Computed values

When the reaction MoCl5 → MoCl4* + Cl* at a full inhibitor layer of bis(dimethylamino)dimethylsilane (bound by SiMe2(NMe2)2 → SiC4H12N* + C2H6N*; 1.3 per nm²) on bare W(110) (1.48 nm² cell) is calculated with optB88-vdW//r2SCAN+rVV10 (remark: not checked against measurements; the inhibitors move aside, over an unknown barrier), the adsorbed-product state energy with respect to the isolated reactants is -3.45 eV.

When the reaction RuO3(OH)* + H2 → (RuO3(OH)·H2)* (with its H-H bond parted) on amorphous Al2O3 with 7.2 OH per nm², carrying the product of O-H* + RuO4 → O-RuO3(OH)* (surface cell area 1.11 nm²) is calculated with optB88-vdW//r2SCAN+rVV10 (remark: not checked against measurements; one patch of a glass that a learned potential made; the slab has a lower form), the energy barrier with respect to the adsorbed state is 0.18 eV, the saddle-point energy relative to the isolated reactants is 0.04 eV and the adsorbed-product state energy with respect to the isolated reactants is -3.08 eV.